Simulation summary

| formula | functional | result |
|---|---|---|
| gas-phase reaction SiH3Cl + NH3 → SiH3(NH2) + HCl | PBE0-D3(BJ) | transition-state imaginary wavenumber (magnitude) 120 cm⁻¹; internuclear distance of the partially broken N-H bond in the activated complex 1.075 Å; internuclear distance of the partially broken Si-Cl bond in the activated complex 2.786 Å; length of the incipient Cl-H bond at the first-order saddle point 1.886 Å; length of the incipient Si-N bond at the first-order saddle point 1.865 Å |
| gas-phase reaction GaH2(NHtBu) → GaH + tBuNH2 | PBE0-D3(BJ) | transition-state imaginary wavenumber (magnitude) 1407 cm⁻¹; internuclear distance of the partially broken Ga-H bond in the activated complex 1.653 Å; internuclear distance of the partially broken Ga-N bond in the activated complex 1.993 Å; length of the incipient N-H bond at the first-order saddle point 1.518 Å |
| the gas-phase reaction Al(CH3CH(CH2)CH3)2Cp → AlH(CH3CH(CH2)CH3)Cp + CH3C(CH2)CH3 | PBE0-D3(BJ) | ν_imag of the transition state (magnitude) 587 cm⁻¹; carbon-hydrogen distance in the activated complex (bond being broken) 1.747 Å; aluminum-carbon distance in the activated complex (bond being broken) 2.132 Å; transition-state Al–H distance for the bond being formed 1.67 Å |
| gas-phase reaction Al(CH3CH(CH3)O)Cl2 → Al(CH3)Cl2 + CH3CHO | PBE0-D3(BJ) | ν_imag of the transition state (magnitude) 296 cm⁻¹; TS bond distance of the cleaving C–C bond 2.279 Å; aluminum-oxygen distance in the activated complex (bond being broken) 1.821 Å; transition-state Al–C distance for the bond being formed 2.046 Å |
| the gas-phase reaction SiH(NMe2)3 + H2O → Si(NMe2)3(OH) + H2 | PBE0-D3(BJ) | transition-state imaginary wavenumber (magnitude) 948 cm⁻¹; internuclear distance of the partially broken O-H bond in the activated complex 1.102 Å; internuclear distance of the partially broken Si-H bond in the activated complex 1.774 Å; H-H distance of the forming bond at the TS 1.151 Å; length of the incipient Si-O bond at the first-order saddle point 1.926 Å |
| gas-phase reaction Zr(NHtBu)4 → Zr(NH2)(NHtBu)3 + Me2C=CH2 | PBE0-D3(BJ) | transition-state imaginary wavenumber (magnitude) 1065 cm⁻¹; internuclear distance of the partially broken C-H bond in the activated complex 1.662 Å; internuclear distance of the partially broken N-C bond in the activated complex 1.557 Å; length of the incipient N-H bond at the first-order saddle point 1.153 Å |
| gas-phase reaction SeH(NCO) → Se + HNCO | PBE0-D3(BJ) | transition-state imaginary wavenumber (magnitude) 1307 cm⁻¹; internuclear distance of the partially broken Se-H bond in the activated complex 1.649 Å; internuclear distance of the partially broken Se-N bond in the activated complex 2.023 Å; length of the incipient N-H bond at the first-order saddle point 1.270 Å |
| gas-phase reaction SnMe(NMe2)3 + H2O → Sn(NMe2)3(OH) + CH4 | PBE0-D3(BJ) | transition-state imaginary wavenumber (magnitude) 1372 cm⁻¹; internuclear distance of the partially broken O-H bond in the activated complex 1.214 Å; internuclear distance of the partially broken Sn-C bond in the activated complex 2.488 Å; length of the incipient C-H bond at the first-order saddle point 1.409 Å; length of the incipient Sn-O bond at the first-order saddle point 2.184 Å |